Simulation summary

Calculations on the coincidence interface of Cu(111) with O-terminated α-quartz SiO2(0001) (4:1 surface unit cells, twist angle 0°, in-plane strain in SiO₂ of 2.8% and 2.8%) with r2SCAN (remark: an idealized interface; the clean interface may be only metastable) yield a shortest Cu-O distance across the interface of 1.81 angstrom and a shortest Cu-Si distance across the interface of 2.73 angstrom.